Simulation summary

- tetragonal Mn4MgSe2Te3 (space group I-4m2): r2SCAN hole eff. mass (directional harmonic avg.) 0.317 m0, largest atomic spin magnetic moment 4.486 μ_B
- rhombohedral Al3Cu3Ir (space group R3m): SevenNet-l3i5 (machine-learned potential) incompressibility 151 GPa
- orthorhombic HgLi2GeS2Se2 (space group Fmm2), +2% (001) biaxial strain: LDA calculated band-gap energy 0.9 eV
- orthorhombic TiAgCu3Te4 (space group I222), -0.8% (001) biaxial strain: PBEsol calculated smallest direct gap 1.137 eV
- Mo2NbGe2 (space group P4/mbm): revTPSS (remark: doubtful) density of states within about 0.2 eV of the Fermi energy 0.850 states/eV per atom
- monoclinic C24F16N2 (space group P2_1/c): rVV10 heat of formation -0.7 eV atom⁻¹
- tetragonal Ga6CoBa (space group P4/mmm): SevenNet-0 (machine-learned potential) arithmetic mean of the Voigt and Reuss shear moduli 18.94 GPa, aggregate Young's modulus Y (VRH) 51.65 GPa, elastic stiffness coefficient c11 87.40 GPa, elastic stiffness coefficient c12 44.92 GPa, elastic stiffness coefficient c13 51.57 GPa, elastic stiffness coefficient c33 99.28 GPa
- monoclinic CaSrAs4O8 (space group Cm): r²SCAN+D3(BJ) ⟨d⟩ from the As site to its 4 NNs 1.946 Å
- tetragonal Au5MgP (space group P4/mmm): PBEsol density of states within about 0.2 eV of the Fermi energy 0.356 states/eV per atom
- triclinic WMo3Zr2O16 (space group P1): r2SCAN calculated band-gap energy 3.4 eV
- cubic In2Ca6O (space group Fm-3m): PBEsol V/N 27 Å³/atom
- cubic La2SbSe (space group Fd-3m), +1.2% (001) biaxial strain: OFR2 calculated band-gap energy 0.0 eV
- tetragonal Bi4BaO6Br2 (space group I4/mmm): r2SCAN (remark: doubtful: it includes the strain energy of another functional's geometry) heat of formation -1.5 eV atom⁻¹
- trigonal Ti3Sc2N4 (space group P-3m1): SevenNet-0 (machine-learned potential) (remark: without LO-TO splitting) highest optical phonon frequency at Γ 571 cm⁻¹
- tetragonal AuPtTaMg (space group P4/nmm): PBEsol (remark: doubtful) E − E(P4mm ordering) 17.22 meV/atom
- rhombohedral Cr2CuIO6 (space group R3): PBEsol total magnetic moment per atom 0.6 Bohr magnetons per atom
- orthorhombic N3Cl (space group Cmc2_1), 4 GPa: r²SCAN+D3(BJ) hole eff. mass (directional harmonic avg.) 5.404 m0
- tetragonal Ni4MnY2P3 (space group P-4m2): MACE-MPA-0 (machine-learned potential) elastic stiffness coefficient c44 71.29 GPa, VRH Poisson's ratio 0.311, aggregate compressional wave velocity V_P 5.928 km/s, polycrystalline transverse sound velocity 3.106 km/s, θ_D^el 424.1 K
- orthorhombic AlGaPAs (space group Pmm2), +2.25% (100) biaxial strain: QSGW calculated band-gap energy 2.0 eV
- orthorhombic AuS2Cl (space group C222_1), lattice parameters set to AuS2Br values: rev-vdW-DF2 arithmetic mean of the Voigt and Reuss shear moduli 5.81 GPa, aggregate Young's modulus Y (VRH) 14.92 GPa, VRH Poisson's ratio 0.284
- ZrIrGa5 (space group P4/mmm), -1% biaxial strain in the (001) plane: r2SCAN strain perpendicular to the (001) plane 0.859 %
- monoclinic Gd2BaSe3 (space group C2/m), +0.8% (100) biaxial strain: HSE06 total magnetic moment per atom 0.0 Bohr magnetons per atom
- BeZn2SeTe2 (space group P3m1): TPSSh calculated smallest direct gap 1.691 eV
- monoclinic Pb3Sb2O8 (space group C2/m), +3% (001) biaxial strain, out-of-plane dimension fixed: HLE17 calculated band-gap energy 2.3 eV